{"formula": "hafnium nitride bromide/PtSeS bilayer", "xc": "HSE06 with r2SCAN's spin-orbit shift", "calculated lower sheet's gap [eV]": 2.11, "calculated upper sheet's gap [eV]": 2.97}
{"formula": "calcium iodide/In2Se3-oct bilayer", "xc": "HSE06 with r2SCAN's spin-orbit shift", "calculated lower sheet's gap [eV]": 1.50, "calculated upper sheet's gap [eV]": 4.65}
{"formula": "hafnium disulfide/zirconium disulfide bilayer", "xc": "HSE06 with r2SCAN's spin-orbit shift", "calculated lower sheet's gap [eV]": 1.98, "calculated upper sheet's gap [eV]": 2.01}
{"formula": "InOCl on PtSe2", "xc": "HSE06 with r2SCAN's spin-orbit shift", "calculated lower sheet's gap [eV]": 1.74, "calculated upper sheet's gap [eV]": 4.25}
{"formula": "indium monoselenide/tungsten diselenide bilayer", "xc": "HSE06 with r2SCAN's spin-orbit shift", "calculated lower sheet's gap [eV]": 1.72, "calculated upper sheet's gap [eV]": 2.39}
{"formula": "WSi2N4 on Mo0.75W0.25Te2", "xc": "HSE06 with r2SCAN's spin-orbit shift", "calculated lower sheet's gap [eV]": 1.33, "calculated upper sheet's gap [eV]": 2.73}
{"formula": "ZrSeS/tungsten diselenide bilayer", "xc": "HSE06 with r2SCAN's spin-orbit shift", "calculated lower sheet's gap [eV]": 1.72, "calculated upper sheet's gap [eV]": 1.38}
{"formula": "BiOCl on SnS", "xc": "HSE06 with r2SCAN's spin-orbit shift", "calculated lower sheet's gap [eV]": 2.13, "calculated upper sheet's gap [eV]": 3.51}
{"formula": "Mo0.75W0.25Se2 on WSTe", "xc": "HSE06 with r2SCAN's spin-orbit shift", "calculated lower sheet's gap [eV]": 1.65, "calculated upper sheet's gap [eV]": 1.78}
{"formula": "SnS on Sb2Te3", "xc": "HSE06 with r2SCAN's spin-orbit shift", "calculated lower sheet's gap [eV]": 0.718, "calculated upper sheet's gap [eV]": 2.13}
{"formula": "WTeS/hafnium disulfide bilayer", "xc": "HSE06 with r2SCAN's spin-orbit shift", "calculated lower sheet's gap [eV]": 2.01, "calculated upper sheet's gap [eV]": 1.65}
{"formula": "magnesium iodide/palladium diselenide bilayer", "xc": "HSE06 with r2SCAN's spin-orbit shift", "calculated lower sheet's gap [eV]": 2.25, "calculated upper sheet's gap [eV]": 4.25}